DFT results

| Compound | Space group | System | Method | Remark | Result |
|---|---|---|---|---|---|
| YSnF₇ | #4 | substitutional La impurity at the Y site (La_Y), 1-in-4 replacement | HSE06 hybrid DFT | - | theoretical maximum gap around the Fermi energy 7.479 eV; theoretical occupied-unoccupied gap 7.479 eV |
| CrCo₃Te₄Br₄ | #1 | - | optB88-vdW | - | maximum local spin moment 3.044 μB |
| W₆CoNi₃Al₆ | #174 | - | EAM (force field) | doubtful: the cell and its end members may not have kept one structure | W₃Co₂Al₃–W₃Ni₂Al₃ mixing energy (P-62m endmembers as reference) -0.035 meV per atom |
| CaYCuTe₃ | #63 | substitutional Mg impurity at the Cu site (Mg_Cu), 1-in-6 replacement | HLE16 | - | theoretical maximum gap around the Fermi energy 1.165 eV; theoretical occupied-unoccupied gap 0.000 eV |
| Sc₂Ta₅VRu₈ | #139 | - | DFT (PBEsol) | - | bulk modulus K 241 GPa |
| LiCu6Al | Amm2 | - | DFT (PBEsol) | - | volume per atom 11.8 A^3/atom |
| Mg₃LaY₂Ir₃ | #38 | (010) surface, d_slab = 6.3 Å | r2SCAN meta-GGA | - | vacuum work function 3.18 eV |
| HgC₄N₂H₄Br₂ | #12 | - | M05-2X | - | theoretical maximum gap around the Fermi energy 6.008 eV; theoretical occupied-unoccupied gap 6.008 eV |
| CdSb₂ | #98 | neutral Cd self-interstitial (Cdᵢ), Cd-rich environment, 24 atoms per supercell | optB88-vdW | doubtful: it includes the strain energy of another functional's geometry | E_f 0.56 eV |
| In5AlAs3Sb3 | Pm | - | r2SCAN meta-GGA | - | cell length a 7.682 Å; length of lattice vector b 4.421 Å; c-axis length 10.85 Å |
| GeSi4C4Sn | Cm | Ga substituting for Ge, 1 in 5 | r2SCAN meta-GGA | - | DOS near EF (about ±0.4 eV) 0.086 states/eV per atom |
| Cs₂HfBr₄ClI | #107 | - | r2SCAN meta-GGA | - | directional harmonic mean hole mass ⟨1/mh*⟩⁻¹ 0.931 m0; GH 6.05 GPa; Young's modulus (Voigt–Reuss–Hill average) 15.28 GPa; C11 19.29 GPa; C12 4.71 GPa; C13 7.94 GPa |